BaCuP (P63/mmc), (11-20) surface, 4.1 Å film
functional: DFT-LDA
⟨dNN⟩: 2.466 Å
z_max − z_min of the slab's atomic positions: 2.371 Å
shortest interatomic contact: 2.151 Å

Zr₂Ag, (001) slab, slab thickness of about 12 Å
functional: DFT (PBEsol)
work function Φ: 3.84 eV

rhombohedral Sb (R-3m), (0001) surface, 14.7 Å film
functional: r2SCAN meta-GGA
work function Φ: 4.24 eV
observed: Sb (rhombohedral, R-3m): work function = 4.6 eV

tetragonal WMoO₆ (P4mm, tetragonal), vanadium substituting for W, site fraction 1/4
functional: DFT (PBE)
remark: doubtful: the cell's symmetry or starting geometry may have kept it from a lower structure
total spin magnetic moment of the cell: 0.108 μB
largest local magnetic moment (spin contribution): 0.007 μB

tetragonal Fe₂CoNi(100) surface (I4̄m2, tetragonal), 5.2 Å thick film
functional: DFT (PBEsol)
net magnetic moment μ: 2.02 Bohr magnetons per atom

monoclinic Cu₂InGaO₄ (C2/m, monoclinic), Vac_In× defect, supercell of 32 atoms
functional: DFT (PBEsol)
total spin magnetic moment of the cell: 3 μB
largest local magnetic moment (spin contribution): 0.242 μB

rhombohedral BiSbSe₃ (R3m, rhombohedral)
functional: PBE+D3(BJ)
atomic volume: 27.2 Å³/atom

nickel(II) chromate (NiCrO₄), 2D form
functional: DFT (PBEsol)
lattice parameter a: 2.827 Å
b lattice parameter: 4.890 Å
⟨dNN⟩: 1.879 Å
vertical height h between the lowest and highest atoms: 1.887 Å
mean interatomic distance between nickel and its 6 nearest neighbouring atoms: 1.878 Å